Relaxed structures from a DFT study of the reaction O-Y(C5H5)2* + H2O → O-Y(C5H5)(OH)* + CpH (co-reactant's ligand exchange; following O-H* + YCp3 → O-Y(C5H5)2* + CpH; the grafted Y is bonded to one O and one OH of the surface) on α-cristobalite SiO2(101) with 4.9 single silanols per nm²

They can include metastable forms, forms that only their symmetry keeps from distorting, and reference structures, such as a clean host or a free molecule. Many lattices were held, and may come from another functional. Learned potentials proposed many of the starting structures, and made any amorphous part.

A slab (10 C, 27 H, 65 O, 32 Si and 1 Y atoms), relaxed in r2SCAN+rVV10 with the first 40 atoms held:
135
Lattice="12.8567 0 0 -2.0524 12.6918 0 0 0 25" pbc="T T F"
H 7.08 2.814 6
H 3.353 5.987 6
H -0.375 9.16 6
H 8.755 12.333 6
H 1.73 0.184 6.474
H 10.859 3.357 6.474
H 7.132 6.53 6.474
H 3.405 9.703 6.474
O 5.86 1.102 7.332
O 2.133 4.275 7.332
O 11.262 7.448 7.332
O 7.535 10.621 7.332
Si 6.589 2.542 7.355
Si 2.862 5.715 7.355
Si -0.866 8.888 7.355
Si 8.264 12.061 7.355
Si 2.254 0.295 7.843
O 9.267 0.518 7.774
Si 11.383 3.467 7.843
O 5.539 3.691 7.774
Si 7.656 6.64 7.843
O 1.812 6.864 7.774
Si 3.929 9.813 7.843
O 10.941 10.037 7.774
O 0 2.816 7.898
O 9.129 5.989 7.898
O 5.402 9.162 7.898
O 1.675 12.335 7.898
Si 5.232 0.017 8.345
O 2.383 1.84 8.29
Si 1.505 3.19 8.345
O 11.512 5.013 8.29
Si 10.634 6.363 8.345
O 7.785 8.186 8.29
Si 6.907 9.536 8.345
O 4.058 11.358 8.29
O 7.806 2.577 8.414
O 4.078 5.75 8.414
O 0.351 8.923 8.414
O 9.481 12.096 8.414
Si 9.102 1.719 8.847
Si 5.383 4.897 8.844
O 10.41 2.669 8.868
O 6.683 5.853 8.864
Si 1.65 8.063 8.856
O 2.953 9.019 8.865
Si 10.773 11.238 8.853
O -0.774 12.188 8.868
O 1.558 3.79 9.845
O 10.689 7.01 9.819
O 6.945 10.201 9.814
O 5.228 0.619 9.85
O 8.86 1.15 10.338
O 5.228 4.322 10.344
O 1.474 7.45 10.342
O 10.504 10.683 10.344
O 9.323 5.262 11.204
O 5.502 8.504 11.171
Si 4.635 0.364 11.334
O 0.182 2.084 11.294
Si 0.936 3.516 11.305
Si 10.055 6.706 11.264
Si 6.301 9.908 11.257
O 1.792 11.658 11.367
O -0.111 4.699 11.645
O 8.991 7.863 11.626
O 3.653 1.592 11.732
O 5.279 11.09 11.656
Si 9.437 1.309 11.841
O 10.9 0.642 11.924
Si 5.762 4.567 11.852
Si 1.973 7.661 11.872
O -0.313 10.144 11.891
Si 11.078 10.793 11.855
O 7.219 3.921 12.095
O 3.461 7.056 12.092
O 5.891 6.132 12.222
O 9.587 2.86 12.271
Si 4.999 7.475 12.322
O 2.069 9.214 12.255
O 5.846 0.419 12.414
Si 12.409 1.031 12.352
O 2.1 3.564 12.436
Si 8.775 4.252 12.353
O 11.225 6.734 12.381
O 7.474 9.89 12.369
Si 1.172 10.567 12.423
O -1.673 12.336 12.355
O 8.435 0.532 12.844
Si 3.477 2.788 12.792
O 4.7 3.837 12.821
Si -0.325 5.857 12.758
O 0.959 6.834 12.836
Si 8.775 9.009 12.75
O 10.067 9.978 12.835
Si 5.104 12.241 12.776
O 12.465 1.794 13.792
O 8.991 4.96 13.809
O 5.206 8.194 13.773
O 1.168 11.094 13.903
H 6.106 8.175 14.13
H 9.897 4.934 14.15
O -0.68 5.157 14.19
O 8.407 8.307 14.176
O 3.404 2.137 14.296
H -0.375 4.249 14.307
H 8.718 7.403 14.306
H 4.799 10.609 14.272
O 4.88 11.573 14.254
H 12.525 1.257 14.595
H 3.012 8.627 14.821
H 3.323 2.774 15.014
H 10.936 11.326 14.952
H 4.451 0.739 15.132
H 1.573 0.915 15.053
H 3.55 12.389 15.273
O 4.823 0.069 15.738
C 2.642 8.882 15.804
C -1.417 11.732 15.821
C 1.359 0.256 15.882
H 0.687 7.814 15.887
Y 1.137 11.064 16.024
C 1.413 8.462 16.365
H 4.269 10.165 16.638
C 3.298 9.696 16.752
C -1.32 11.104 17.084
C 1.893 0.38 17.188
H 11.08 10.163 17.36
H 2.497 1.2 17.556
C 1.322 9.001 17.671
C 2.48 9.774 17.908
C -0.546 11.934 17.93
H 0.507 8.852 18.366
H 2.715 10.31 18.819
H -0.297 11.732 18.963

A slab (10 C, 27 H, 65 O, 32 Si and 1 Y atoms), relaxed in r2SCAN+rVV10 with the first 40 atoms held:
135
Lattice="12.8567 0 0 -2.0524 12.6918 0 0 0 25" pbc="T T F"
H 7.08 2.814 6
H 3.353 5.987 6
H -0.375 9.16 6
H 8.755 12.333 6
H 1.73 0.184 6.474
H 10.859 3.357 6.474
H 7.132 6.53 6.474
H 3.405 9.703 6.474
O 5.86 1.102 7.332
O 2.133 4.275 7.332
O 11.262 7.448 7.332
O 7.535 10.621 7.332
Si 6.589 2.542 7.355
Si 2.862 5.715 7.355
Si -0.866 8.888 7.355
Si 8.264 12.061 7.355
Si 2.254 0.295 7.843
O 9.267 0.518 7.774
Si 11.383 3.467 7.843
O 5.539 3.691 7.774
Si 7.656 6.64 7.843
O 1.812 6.864 7.774
Si 3.929 9.813 7.843
O 10.941 10.037 7.774
O 0 2.816 7.898
O 9.129 5.989 7.898
O 5.402 9.162 7.898
O 1.675 12.335 7.898
Si 5.232 0.017 8.345
O 2.383 1.84 8.29
Si 1.505 3.19 8.345
O 11.512 5.013 8.29
Si 10.634 6.363 8.345
O 7.785 8.186 8.29
Si 6.907 9.536 8.345
O 4.058 11.358 8.29
O 7.806 2.577 8.414
O 4.078 5.75 8.414
O 0.351 8.923 8.414
O 9.481 12.096 8.414
Si 1.652 8.07 8.848
Si 10.775 11.233 8.842
Si 9.109 1.719 8.854
O 10.41 2.678 8.865
Si 5.379 4.893 8.855
O 6.682 5.848 8.865
O 2.957 9.021 8.865
O -0.778 12.191 8.87
O 5.254 0.62 9.84
O 1.493 3.844 9.822
O 10.679 7.021 9.814
O 6.924 10.185 9.825
O 1.459 7.501 10.343
O 10.532 10.603 10.312
O 8.962 1.144 10.358
O 5.2 4.322 10.357
O 9.246 5.357 11.23
Si 4.624 0.399 11.31
O 0.161 2.175 11.34
Si 0.9 3.616 11.3
Si 10.035 6.769 11.263
O 5.549 8.533 11.309
Si 6.305 9.963 11.297
O 1.767 11.697 11.368
O 3.629 1.642 11.61
O 9.023 7.979 11.613
O -0.161 4.766 11.695
O 5.294 11.166 11.66
Si -1.736 10.801 11.799
Si 9.462 1.367 11.885
Si 5.718 4.532 11.882
Si 1.988 7.722 11.858
O 3.453 7.071 12.039
O -0.285 10.14 11.951
O 10.93 0.73 12.139
O 7.195 3.914 12.088
O -1.603 12.372 12.139
O 9.596 2.938 12.241
O 5.839 6.096 12.262
O 2.11 9.268 12.286
O 5.808 0.449 12.414
Si 12.491 1.051 12.368
O 2.112 3.679 12.362
Si 8.735 4.3 12.354
O 11.204 6.794 12.377
Si 4.977 7.46 12.385
O 7.509 9.994 12.384
Si 1.203 10.613 12.456
Si 3.401 2.778 12.738
Si -0.327 5.951 12.786
O 0.956 6.925 12.813
Si 8.799 9.102 12.754
Si 5.093 12.309 12.802
O 8.413 0.619 12.852
O 4.692 3.744 12.856
O 10.092 10.096 12.861
O 8.938 4.984 13.822
O -0.096 1.501 13.924
O 5.056 8.079 13.885
O 1.22 11.178 13.938
H 0.755 1.94 14.094
H -0.866 8.469 14.076
O 2.981 2.081 14.15
H 9.804 4.848 14.23
H 5.932 8.261 14.245
O 8.497 8.406 14.193
O -0.57 5.288 14.251
H 8.774 7.488 14.305
O 4.961 11.669 14.284
H 3.366 1.222 14.366
H 4.246 11.036 14.411
H 10.589 11.147 14.657
H -1.891 12.645 14.862
H -0.39 5.883 14.991
H 1.603 7.99 15.055
C -0.57 8.51 15.115
O -1.738 11.74 15.212
C 0.732 8.274 15.63
H 4.704 0.606 15.833
Y 0.348 10.873 15.894
H 10.395 9.103 16.136
C -1.406 8.871 16.199
H 2.223 1.462 16.497
C 4.043 0.178 16.578
C 2.747 0.618 16.926
C 0.694 8.499 17.026
C -0.627 8.868 17.376
H 3.254 11.227 17.397
C 2.318 11.77 17.406
H 1.528 8.392 17.706
C 0.227 12.492 17.988
C 1.234 11.553 18.291
H -0.98 9.095 18.373
H -0.729 12.586 18.486
H 1.185 10.794 19.06

A slab (10 C, 27 H, 65 O, 32 Si and 1 Y atoms), relaxed in r2SCAN+rVV10 with the first 40 atoms held:
135
Lattice="12.8567 0 0 -2.0524 12.6918 0 0 0 25" pbc="T T F"
H 7.08 2.814 6
H 3.353 5.987 6
H -0.375 9.16 6
H 8.755 12.333 6
H 1.73 0.184 6.474
H 10.859 3.357 6.474
H 7.132 6.53 6.474
H 3.405 9.703 6.474
O 5.86 1.102 7.332
O 2.133 4.275 7.332
O 11.262 7.448 7.332
O 7.535 10.621 7.332
Si 6.589 2.542 7.355
Si 2.862 5.715 7.355
Si -0.866 8.888 7.355
Si 8.264 12.061 7.355
Si 2.254 0.294 7.843
O 9.266 0.518 7.774
Si 11.383 3.467 7.843
O 5.539 3.691 7.774
Si 7.656 6.64 7.843
O 1.812 6.864 7.774
Si 3.929 9.813 7.843
O 10.942 10.037 7.774
O 0 2.816 7.898
O 9.129 5.989 7.898
O 5.402 9.162 7.898
O 1.675 12.335 7.898
Si 5.232 0.017 8.345
O 2.383 1.84 8.29
Si 1.505 3.19 8.345
O 11.512 5.013 8.29
Si 10.634 6.363 8.345
O 7.785 8.186 8.29
Si 6.907 9.536 8.345
O 4.058 11.358 8.29
O 7.806 2.577 8.414
O 4.078 5.75 8.414
O 0.351 8.923 8.414
O 9.48 12.096 8.414
Si 9.109 1.72 8.845
Si 10.777 11.239 8.846
O 10.408 2.679 8.865
Si 5.377 4.89 8.855
O 6.678 5.849 8.867
Si 1.65 8.069 8.856
O 2.961 9.015 8.867
O -0.772 12.19 8.867
O 5.295 0.622 9.838
O 1.553 3.854 9.81
O 10.644 7.003 9.829
O 6.902 10.147 9.846
O 8.95 1.118 10.335
O 5.186 4.296 10.348
O 10.528 10.67 10.333
O 1.435 7.527 10.363
O 0.132 2.14 11.184
Si 0.891 3.57 11.246
Si 4.637 0.349 11.284
O 9.161 5.387 11.267
Si 9.993 6.775 11.286
Si 6.294 9.922 11.322
O 1.846 11.611 11.282
O 5.515 8.503 11.364
O 3.599 1.557 11.571
O -0.156 4.745 11.591
O 9.021 8.007 11.66
O 5.284 11.133 11.692
Si 9.474 1.384 11.842
Si -1.739 10.866 11.826
Si 5.672 4.466 11.885
Si 1.917 7.697 11.9
O -0.286 10.195 11.923
O 10.931 0.75 12.114
O 7.152 3.864 12.108
O 3.393 7.06 12.075
O 9.588 2.957 12.163
O -1.587 12.428 12.213
Si 12.487 1.109 12.335
O 5.769 6.033 12.277
O 5.795 0.41 12.426
O 2.059 3.577 12.365
Si 8.689 4.287 12.366
O 11.17 6.746 12.396
Si 4.927 7.4 12.397
O 2.027 9.228 12.396
O 7.476 9.964 12.426
Si 1.198 10.641 12.434
Si 3.356 2.671 12.719
Si -0.38 5.858 12.748
O 8.421 0.641 12.821
O 4.635 3.659 12.834
O 0.902 6.84 12.829
Si 8.82 9.145 12.797
O 10.098 10.133 12.849
Si 5.111 12.325 12.772
O -0.128 1.799 13.795
O 1.226 11.361 13.85
O 8.874 4.866 13.868
O 5.021 7.97 13.931
H -0.563 8.719 13.985
H 0.795 1.786 14.096
O 2.976 1.905 14.105
H 3.227 0.967 14.162
H 9.782 4.951 14.189
O -0.723 5.119 14.156
H -0.409 4.213 14.266
H 5.903 8.019 14.32
O 8.523 8.523 14.268
O 4.995 11.704 14.291
H 9.258 8.137 14.755
H 3.714 8.945 14.908
H 5.731 11.938 14.865
C -0.388 8.77 15.05
H 3.998 10.454 15.007
H 1.308 7.362 15.356
O 3.424 9.748 15.377
H 4.985 0.835 15.703
H 10.926 10.239 15.717
C 0.603 8.07 15.772
Y 1.321 10.629 15.9
C -1.111 9.575 15.966
H 2.397 1.073 16.404
C 4.485 0.292 16.496
C 3.121 0.409 16.858
C 0.49 8.433 17.137
C -0.576 9.351 17.257
H 4.067 11.736 17.355
C 3.032 12.049 17.368
H 1.098 8.053 17.948
C 0.832 12.242 17.955
H -0.921 9.803 18.177
C 2.044 11.585 18.269
H -0.109 12.128 18.475
H 2.193 10.866 19.064

A slab (10 C, 25 H, 64 O, 32 Si and 1 Y atoms), relaxed in r2SCAN+rVV10 with the first 40 atoms held:
132
Lattice="12.8567 0 0 -2.0524 12.6918 0 0 0 25" pbc="T T F"
H 7.08 2.814 6
H 3.353 5.987 6
H -0.375 9.16 6
H 8.755 12.333 6
H 1.73 0.184 6.474
H 10.859 3.357 6.474
H 7.132 6.53 6.474
H 3.405 9.703 6.474
O 5.86 1.102 7.332
O 2.133 4.275 7.332
O 11.262 7.448 7.332
O 7.535 10.621 7.332
Si 6.589 2.542 7.355
Si 2.862 5.715 7.355
Si -0.866 8.888 7.355
Si 8.264 12.061 7.355
Si 2.254 0.294 7.843
O 9.266 0.518 7.774
Si 11.383 3.467 7.843
O 5.539 3.691 7.774
Si 7.656 6.64 7.843
O 1.812 6.864 7.774
Si 3.929 9.813 7.843
O 10.942 10.037 7.774
O 0 2.816 7.898
O 9.129 5.989 7.898
O 5.402 9.162 7.898
O 1.675 12.335 7.898
Si 5.232 0.017 8.345
O 2.383 1.84 8.29
Si 1.505 3.19 8.345
O 11.512 5.013 8.29
Si 10.634 6.363 8.345
O 7.785 8.186 8.29
Si 6.907 9.536 8.345
O 4.058 11.358 8.29
O 7.806 2.577 8.414
O 4.078 5.75 8.414
O 0.351 8.923 8.414
O 9.48 12.096 8.414
Si 10.775 11.239 8.847
Si 9.108 1.719 8.853
O 10.408 2.677 8.866
Si 5.378 4.893 8.857
O 6.681 5.847 8.866
Si 1.651 8.068 8.859
O 2.958 9.017 8.866
O -0.773 12.188 8.869
O 5.274 0.62 9.84
O 1.538 3.833 9.822
O 10.655 7.002 9.827
O 6.933 10.177 9.823
O 10.508 10.67 10.334
O 8.932 1.141 10.35
O 5.187 4.332 10.363
O 1.452 7.531 10.373
O 0.09 2.14 11.217
O 9.18 5.348 11.237
O 5.478 8.51 11.239
Si 4.612 0.372 11.29
Si 0.862 3.565 11.255
Si 9.981 6.755 11.267
Si 6.259 9.932 11.261
O 1.763 11.659 11.29
O 3.6 1.604 11.577
O -0.169 4.762 11.588
O 8.975 7.968 11.615
O 5.242 11.139 11.593
Si 11.046 10.854 11.847
Si 9.399 1.363 11.887
Si 5.648 4.533 11.905
Si 1.905 7.727 11.918
O -0.349 10.201 11.969
O 10.872 0.758 12.154
O 9.511 2.933 12.249
O 7.123 3.933 12.158
O 3.386 7.128 12.153
O 5.745 6.097 12.302
O -1.668 12.412 12.256
O 5.76 0.402 12.434
Si 12.428 1.11 12.366
O 2.019 3.579 12.387
Si 8.674 4.306 12.381
O 11.144 6.754 12.396
Si 4.935 7.491 12.384
O 1.987 9.267 12.39
O 7.42 9.953 12.39
Si 1.144 10.664 12.428
Si 3.345 2.711 12.727
Si -0.397 5.877 12.742
O 8.343 0.589 12.829
O 4.598 3.729 12.843
O 0.873 6.874 12.838
Si 8.739 9.096 12.754
O 10.019 10.084 12.841
Si 5.049 12.244 12.77
O -0.166 1.801 13.824
O 8.915 4.98 13.844
O 5.155 8.207 13.84
O 1.19 11.358 13.863
H 0.764 1.803 14.102
O 2.995 1.94 14.124
H -0.693 8.728 14.06
H 3.294 1.019 14.176
H 9.827 4.948 14.169
O -0.737 5.133 14.152
H 6.063 8.179 14.177
O 8.383 8.404 14.185
H 4.934 10.533 14.179
O 4.893 11.497 14.202
H -0.42 4.226 14.255
H 8.846 7.592 14.423
C -0.533 8.843 15.123
H 1.223 7.531 15.511
H 5.157 0.648 15.576
H 10.689 10.241 15.703
C 0.484 8.227 15.889
Y 1.058 10.799 15.917
C -1.304 9.652 15.991
C 4.674 0.17 16.418
H 2.768 1.302 16.632
C 3.414 0.502 16.968
H 4.111 11.314 16.986
C 0.334 8.644 17.236
C 3.151 11.782 17.162
C -0.773 9.522 17.299
H 0.943 8.327 18.072
C 1.117 12.323 18.061
H -1.154 10.001 18.191
C 2.226 11.456 18.185
H 0.246 12.34 18.703
H 2.349 10.685 18.934

A slab (5 C, 21 H, 65 O, 32 Si and 1 Y atoms), relaxed in r2SCAN+rVV10 with the first 40 atoms held:
124
Lattice="12.8567 0 0 -2.0524 12.6918 0 0 0 25" pbc="T T F"
H 7.08 2.814 6
H 3.353 5.987 6
H -0.375 9.16 6
H 8.755 12.333 6
H 1.73 0.184 6.474
H 10.859 3.357 6.474
H 7.132 6.53 6.474
H 3.405 9.703 6.474
O 5.86 1.102 7.332
O 2.133 4.275 7.332
O 11.262 7.448 7.332
O 7.535 10.621 7.332
Si 6.589 2.542 7.355
Si 2.862 5.715 7.355
Si -0.866 8.888 7.355
Si 8.264 12.061 7.355
Si 2.254 0.295 7.843
O 9.267 0.518 7.774
Si 11.383 3.467 7.843
O 5.539 3.691 7.774
Si 7.656 6.64 7.843
O 1.812 6.864 7.774
Si 3.929 9.813 7.843
O 10.941 10.037 7.774
O 0 2.816 7.898
O 9.129 5.989 7.898
O 5.402 9.162 7.898
O 1.675 12.335 7.898
Si 5.232 0.017 8.345
O 2.383 1.84 8.29
Si 1.505 3.19 8.345
O 11.512 5.013 8.29
Si 10.634 6.363 8.345
O 7.785 8.186 8.29
Si 6.907 9.536 8.345
O 4.058 11.358 8.29
O 7.806 2.577 8.414
O 4.078 5.75 8.414
O 0.351 8.923 8.414
O 9.481 12.096 8.414
Si 9.11 1.721 8.851
O 10.408 2.679 8.866
Si 5.378 4.893 8.855
O 6.681 5.849 8.865
Si 1.651 8.064 8.853
O 2.955 9.02 8.865
Si 10.777 11.236 8.852
O -0.775 12.19 8.866
O 5.231 0.636 9.846
O 1.514 3.844 9.814
O 10.658 7.012 9.821
O 6.949 10.178 9.822
O 1.468 7.47 10.344
O 10.533 10.653 10.337
O 8.942 1.148 10.356
O 5.192 4.329 10.358
O 0.087 2.162 11.24
O 9.189 5.348 11.219
O 5.448 8.52 11.206
Si 6.258 9.919 11.245
Si 4.532 0.409 11.29
Si 0.851 3.594 11.258
Si 9.976 6.764 11.255
O 1.674 11.703 11.253
O -0.187 4.791 11.588
O 8.948 7.968 11.584
O 5.245 11.14 11.562
O 3.582 1.656 11.66
Si 9.422 1.378 11.887
Si 5.657 4.548 11.896
Si 1.918 7.713 11.883
Si 11.043 10.843 11.864
O -0.361 10.182 12.041
O 10.883 0.775 12.182
O 7.131 3.94 12.15
O 3.395 7.111 12.161
O 2.03 9.277 12.234
O -1.673 12.408 12.235
O 9.507 2.941 12.27
O 5.782 6.12 12.264
O 5.713 0.376 12.429
Si 12.451 1.116 12.388
O 2.017 3.649 12.368
Si 8.677 4.323 12.373
O 11.126 6.781 12.392
Si 4.942 7.492 12.364
O 7.388 9.94 12.404
Si 1.156 10.644 12.395
Si -0.403 5.917 12.735
Si 8.722 9.079 12.742
Si 5.037 12.278 12.678
O 8.341 0.584 12.813
Si 3.324 2.792 12.804
O 0.867 6.914 12.824
O 9.982 10.084 12.832
O 4.611 3.783 12.855
O -0.126 1.782 13.846
O 8.921 5.024 13.827
O 5.209 8.219 13.809
O 1.36 11.276 13.832
H 0.801 1.775 14.144
H 6.116 8.124 14.14
O 4.785 11.497 14.134
O 2.928 2.17 14.228
H 9.833 4.984 14.153
O -0.756 5.204 14.158
O 8.365 8.34 14.153
H 5.198 10.622 14.212
H 8.728 7.456 14.291
H -0.331 4.36 14.35
H 3.604 1.73 14.837
Y 2.746 11.638 15.362
H 3.018 8.368 15.508
O 4.618 0.998 15.792
C 2.965 9.154 16.25
H 4.829 1.625 16.486
H 0.778 9.375 16.598
H 5.115 9.637 16.601
C 1.79 9.686 16.826
C 4.071 9.838 16.811
C 2.168 10.699 17.743
C 3.58 10.788 17.738
H 4.178 11.456 18.344
H 1.496 11.287 18.354

A slab (5 C, 21 H, 65 O, 32 Si and 1 Y atoms), relaxed in r2SCAN+rVV10 with the first 40 atoms held:
124
Lattice="12.8567 0 0 -2.0524 12.6918 0 0 0 25" pbc="T T F"
H 7.08 2.814 6
H 3.353 5.987 6
H -0.375 9.16 6
H 8.755 12.333 6
H 1.73 0.184 6.474
H 10.859 3.357 6.474
H 7.132 6.53 6.474
H 3.405 9.703 6.474
O 5.86 1.102 7.332
O 2.133 4.275 7.332
O 11.262 7.448 7.332
O 7.535 10.621 7.332
Si 6.589 2.542 7.355
Si 2.862 5.715 7.355
Si -0.866 8.888 7.355
Si 8.264 12.061 7.355
Si 2.254 0.295 7.843
O 9.267 0.518 7.774
Si 11.383 3.467 7.843
O 5.539 3.691 7.774
Si 7.656 6.64 7.843
O 1.812 6.864 7.774
Si 3.929 9.813 7.843
O 10.941 10.037 7.774
O 0 2.816 7.898
O 9.129 5.989 7.898
O 5.402 9.162 7.898
O 1.675 12.335 7.898
Si 5.232 0.017 8.345
O 2.383 1.84 8.29
Si 1.505 3.19 8.345
O 11.512 5.013 8.29
Si 10.634 6.363 8.345
O 7.785 8.186 8.29
Si 6.907 9.536 8.345
O 4.058 11.358 8.29
O 7.806 2.577 8.414
O 4.078 5.75 8.414
O 0.351 8.923 8.414
O 9.481 12.096 8.414
Si 9.107 1.721 8.849
Si 10.779 11.239 8.849
O 10.409 2.676 8.867
Si 5.376 4.894 8.862
O 6.684 5.842 8.865
Si 1.646 8.066 8.856
O 2.956 9.015 8.866
O -0.773 12.193 8.864
O 5.284 0.621 9.844
O 1.538 3.836 9.82
O 10.63 6.996 9.83
O 6.978 10.147 9.832
O 8.918 1.141 10.348
O 10.558 10.673 10.342
O 5.166 4.364 10.378
O 1.404 7.514 10.354
O 0.065 2.158 11.2
O 5.516 8.434 11.206
O 1.733 11.632 11.212
Si 4.587 0.339 11.269
Si 0.857 3.572 11.253
O 9.184 5.338 11.267
Si 9.973 6.756 11.283
Si 6.296 9.85 11.254
O 5.262 11.072 11.533
O 3.598 1.57 11.598
O -0.16 4.774 11.595
O 8.964 7.967 11.641
Si 9.396 1.355 11.879
Si 5.62 4.543 11.928
Si 1.892 7.697 11.889
Si 11.058 10.878 11.868
O 3.365 7.061 12.048
O 10.868 0.755 12.138
O 7.097 3.929 12.141
O -0.346 10.219 12.068
O -1.65 12.447 12.244
O 9.465 2.912 12.28
O 2.02 9.249 12.323
O 5.74 0.302 12.432
Si 12.421 1.128 12.354
O 2.015 3.553 12.383
Si 8.642 4.301 12.397
O 5.705 6.089 12.394
O 11.147 6.758 12.393
Si 4.886 7.489 12.379
O 7.401 9.895 12.432
Si 1.18 10.645 12.399
Si 3.333 2.686 12.742
Si 5.065 12.192 12.667
O 8.347 0.523 12.807
Si -0.398 5.887 12.753
O 0.869 6.886 12.848
Si 8.773 9.093 12.8
O 9.992 10.148 12.831
O 4.588 3.698 12.854
O 5.058 8.336 13.745
O -0.205 1.836 13.809
O 1.412 11.363 13.808
O 8.817 4.96 13.872
H 0.708 1.814 14.134
O 2.986 1.915 14.139
H 5.314 10.473 14.071
O 4.863 11.342 14.094
H 3.189 0.966 14.157
H -0.463 4.219 14.247
O -0.737 5.141 14.159
H 9.722 5.09 14.188
O 8.688 8.443 14.275
H 8.161 7.645 14.385
H 4.339 8.421 14.45
Y 2.868 11.016 15.329
O 3.341 8.972 15.553
H 5.136 1.55 15.967
H 3.348 8.342 16.276
H 2.755 0.461 16.556
C 4.976 0.658 16.56
C 3.72 0.086 16.87
H 7.044 0.06 17.144
C 3.926 12.567 17.185
C 1.894 11.637 17.679
C 3.29 11.515 17.882
H 1.13 10.991 18.095
H 3.784 10.749 18.466

A slab (5 C, 21 H, 65 O, 32 Si and 1 Y atoms), relaxed in r2SCAN+rVV10 with the first 40 atoms held:
124
Lattice="12.8567 0 0 -2.0524 12.6918 0 0 0 25" pbc="T T F"
H 7.08 2.814 6
H 3.353 5.987 6
H -0.375 9.16 6
H 8.755 12.333 6
H 1.73 0.184 6.474
H 10.859 3.357 6.474
H 7.132 6.53 6.474
H 3.405 9.703 6.474
O 5.86 1.102 7.332
O 2.133 4.275 7.332
O 11.262 7.448 7.332
O 7.535 10.621 7.332
Si 6.589 2.542 7.355
Si 2.862 5.715 7.355
Si -0.866 8.888 7.355
Si 8.264 12.061 7.355
Si 2.254 0.295 7.843
O 9.267 0.518 7.774
Si 11.383 3.467 7.843
O 5.539 3.691 7.774
Si 7.656 6.64 7.843
O 1.812 6.864 7.774
Si 3.929 9.813 7.843
O 10.941 10.037 7.774
O 0 2.816 7.898
O 9.129 5.989 7.898
O 5.402 9.162 7.898
O 1.675 12.335 7.898
Si 5.232 0.017 8.345
O 2.383 1.84 8.29
Si 1.505 3.19 8.345
O 11.512 5.013 8.29
Si 10.634 6.363 8.345
O 7.785 8.186 8.29
Si 6.907 9.536 8.345
O 4.058 11.358 8.29
O 7.806 2.577 8.414
O 4.078 5.75 8.414
O 0.351 8.923 8.414
O 9.481 12.096 8.414
Si 9.107 1.72 8.85
Si 10.779 11.239 8.849
O 10.409 2.675 8.867
Si 5.376 4.895 8.862
O 6.684 5.842 8.866
Si 1.646 8.066 8.854
O 2.957 9.014 8.867
O -0.774 12.193 8.865
O 5.287 0.625 9.842
O 1.537 3.834 9.821
O 10.63 6.995 9.831
O 6.977 10.147 9.832
O 8.918 1.14 10.349
O 1.402 7.51 10.35
O 10.551 10.672 10.339
O 5.165 4.365 10.379
O 0.065 2.156 11.202
O 5.522 8.43 11.208
O 1.73 11.634 11.195
Si 4.586 0.338 11.265
Si 0.857 3.57 11.254
O 9.189 5.333 11.268
Si 9.975 6.753 11.284
Si 6.298 9.848 11.255
O 5.26 11.066 11.536
O 3.598 1.569 11.595
O -0.159 4.772 11.598
O 8.964 7.961 11.644
Si 9.394 1.35 11.882
Si 5.62 4.541 11.929
Si 1.893 7.699 11.882
Si 11.056 10.875 11.863
O 3.365 7.061 12.039
O 10.867 0.753 12.142
O 7.097 3.929 12.139
O -0.347 10.213 12.051
O -1.651 12.442 12.242
O 9.462 2.907 12.285
O 2.022 9.253 12.308
O 5.735 0.296 12.431
Si 12.421 1.124 12.356
O 2.017 3.554 12.382
Si 8.643 4.299 12.398
O 5.702 6.087 12.401
O 11.149 6.756 12.394
Si 4.884 7.487 12.378
O 7.404 9.894 12.432
Si 1.177 10.645 12.381
Si 3.332 2.683 12.74
Si 5.06 12.186 12.669
O 8.344 0.517 12.807
Si -0.394 5.889 12.753
O 0.872 6.89 12.844
Si 8.774 9.09 12.801
O 9.996 10.142 12.831
O 4.589 3.693 12.855
O 5.045 8.336 13.746
O -0.2 1.83 13.81
O 1.401 11.368 13.788
O 8.818 4.959 13.872
H 0.714 1.809 14.131
O 2.982 1.909 14.135
H 5.303 10.464 14.068
O 4.853 11.334 14.096
H 3.185 0.96 14.151
O -0.723 5.148 14.165
H 9.722 5.093 14.187
H -0.453 4.225 14.251
O 8.686 8.442 14.278
H 8.146 7.654 14.387
H 4.31 8.409 14.437
Y 2.843 10.991 15.313
O 3.263 8.933 15.509
H 5.037 1.528 15.974
H 3.18 8.256 16.183
H 2.668 0.387 16.515
C 4.884 0.628 16.558
C 3.635 0.03 16.844
H 6.954 0.066 17.172
C 3.839 12.552 17.194
C 1.818 11.58 17.649
C 3.213 11.483 17.874
H 1.061 10.917 18.048
H 3.711 10.722 18.46
